{"formula": "ZnGa4", "sg": "P-421c", "xc": "r2SCAN", "smallest gallium–gallium separation d_min [Å]": 2.58, "closest Zn–Ga contact distance [Å]": 2.64}
{"formula": "Ag3RuI2Cl6", "sg": "C2/m", "xc": "r2SCAN+rVV10", "atomic volume [A^3/atom]": 25.0}